DFT (r2SCAN) gives PdSn3 in No. 64 (spin-restricted) a heat of formation of -0.19 eV per atom.

r2SCAN+rVV10 gives NaSnF in No. 123 a heat of formation of -1.64 eV per atom.

PBEsol, at 300 K with vibrations gives LiNi2Ga3 in No. 164 a vibrationally corrected PBEsol equilibrium volume at 300 K of 12.39 Å³/atom.

r2SCAN with the coupling to phonons gives La3PbN in No. 221 an electronic specific heat coefficient γ calculated with r2SCAN of 12.29 mJ/(mol K²).